Calculated properties

[rev-vdW-DF2] CO₂ adsorbed on Ir(111) with an F precoverage of 13.6 nm⁻², 1.03 nm² cell (remark: this method missed its lab check on clean surfaces): adsorption energy E_ads (negative = bound) = -0.75 eV
[RPA@PBEsol//r2SCAN+rVV10] aniline adsorbed on amorphous Al2O3 with 7.2 OH per nm², coverage 0.90 per nm², intact (remark: not checked against measurements; one small patch, and a learned potential made the glass; the surface is metastable, as it has a lower form): adsorption energy (negative if bound) = -1.26 eV
[HSE06-D3//r2SCAN+rVV10] MeSO3H adsorbed on 4H-SiC(0001), with one OH on each top Si atom, coverage 1.02 per nm², intact (remark: not checked against measurements; an idealized termination): adsorption energy (negative if bound) = -0.81 eV
[optB88-vdW//rev-vdW-DF2] RhCl(CO)₂ adsorbed on Rh(111) with an Cl precoverage of 3.0 nm⁻², 1.01 nm² cell (remark: the same calculation in rev-vdW-DF2 missed its lab check on clean surfaces): adsorption energy E_ads (negative = bound) = -3.44 eV, change in adsorbate binding energy from the clean surface (positive = weakened, negative = strengthened) = 0.09 eV
[RPBE-D3//r2SCAN+rVV10] amorphous SiO₂ bearing 4.1 Si-CH₃ per nm², with adsorbed Mo(CO)₆, coverage 0.69 per nm², intact (remark: not checked against measurements; one small patch, and a learned potential made the glass): adsorption energy (negative if bound) = -0.56 eV
[HSE06-D3//r2SCAN+rVV10] TaF5 adsorbed on Si(100)-(2×1), with one OH and one H on each dimer, and every OH on the same side of the row, coverage 0.85 per nm², intact (remark: not checked against measurements; counts from the monomer, though the vapour can be largely dimers): adsorption energy (negative if bound) = -1.50 eV
[rev-vdW-DF2//r2SCAN+rVV10] MgCp2 adsorbed on amorphous HfO2 with 6.7 OH per nm², coverage 0.84 per nm², intact (remark: not checked against measurements; partly dissociated, with a bond stretched by over 18%; one small patch, and a learned potential made the glass): adsorption energy (negative if bound) = -1.40 eV
[optB88-vdW//rev-vdW-DF2] Ru(acac)3 adsorbed on Ru(0001) precovered with 3.8 NH per nm², 1.59 nm² cell, acac: acetylacetonate (remark: the same calculation in rev-vdW-DF2 missed its lab check on clean surfaces): adsorption energy E_ads (negative = bound) = -2.24 eV, change in adsorbate binding energy from the clean surface (positive = weakened, negative = strengthened) = 0.83 eV